Calculated properties

ordered PbS0.4Se0.4Te0.2 (Amm2, No. 38) was studied in PBE, where its relative energy vs. the I4mm ordering with 60% heteroatomic pairs equals 0.734 meV per atom.